First-principles data

| Crystal | Symmetry | Method | Result |
|---|---|---|---|
| orthorhombic GaZrSb | Fdd2, #43 | r2SCAN meta-GGA | mean Bader charge (Zr) 1.29 e; mean Bader charge (Ga) -0.44 e; mean Bader charge (Sb) -0.85 e |
| tetragonal GaIr2Mg2 | P4/mbm, #127 | r2SCAN meta-GGA | mean Bader charge (Mg) 1.60 e; mean Bader charge (Ir) -1.78 e; mean Bader charge (Ga) 0.36 e |
| tetragonal AgPdHf4 | P4/mmm, #123 | r2SCAN meta-GGA | mean Bader charge (Pd) -1.49 e; mean Bader charge (Ag) -1.15 e |
| triclinic AgPdBF6 | P1, #1 | r2SCAN meta-GGA | mean Bader charge (Ag) 0.87 e; mean Bader charge (Pd) 1.11 e; mean Bader charge (B) 2.52 e; mean Bader charge (F) -0.75 e |
| stibioclaudetite (SbAsO3) | - | r²SCAN+rVV10 | mean Bader charge (Sb) 1.99 e; mean Bader charge (As) 1.79 e; mean Bader charge (O) -1.26 e |
| orthorhombic Ga3Ca2Ge | Pmm2, #25 | r2SCAN meta-GGA | mean Bader charge (Ca) 1.40 e; mean Bader charge (Ga) -0.58 e; mean Bader charge (Ge) -1.07 e |
| monoclinic Ir3RhLa6 | P21/m, #11 | r2SCAN meta-GGA | mean Bader charge (La) 1.27 e; mean Bader charge (Rh) -1.73 e; mean Bader charge (Ir) -1.95 e |
| monoclinic La6GeBi2Te3 | C2/m, #12 | r²SCAN+rVV10 | mean Bader charge (La) 1.55 e; mean Bader charge (Ge) -1.95 e; mean Bader charge (Bi) -1.60 e; mean Bader charge (Te) -1.38 e |
| orthorhombic GaMn3V2 | Cmmm, #65 | r2SCAN meta-GGA | mean Bader charge (V) 0.59 e; mean Bader charge (Mn) -0.22 e; mean Bader charge (Ga) -0.52 e |
| Ca3Ru | Cmcm | r²SCAN+rVV10 | mean Bader charge (Ca) 1.04 e; mean Bader charge (Ru) -3.13 e |
| hexagonal CuNbMg14 | P-6m2, #187 | r2SCAN meta-GGA | mean Bader charge (Mg) 0.65 e; mean Bader charge (Nb) -6.53 e; mean Bader charge (Cu) -2.54 e |
| monoclinic VHfSe4 | C2/m, #12 | r²SCAN+rVV10 | mean Bader charge (Hf) 2.02 e; mean Bader charge (V) 1.43 e; mean Bader charge (Se) -0.86 e |
| cubic Al2Y6N | Fm-3m, #225 | r2SCAN meta-GGA | mean Bader charge (Y) 1.24 e; mean Bader charge (Al) -2.31 e; mean Bader charge (N) -2.12 e |
| cubic Cr4VHf | F-43m, #216 | r2SCAN meta-GGA | mean Bader charge (Hf) 1.32 e; mean Bader charge (V) 0.77 e; mean Bader charge (Cr) -0.52 e |
| tetragonal PuFrO4 | P4/mmm, #123 | r²SCAN+U | mean Bader charge (Fr) 0.93 e; mean Bader charge (Pu) 2.81 e; mean Bader charge (O) -0.93 e |
| monoclinic RhLa2Te | P21/m, #11 | r²SCAN+rVV10 | mean Bader charge (La) 1.43 e; mean Bader charge (Rh) -1.63 e; mean Bader charge (Te) -1.24 e |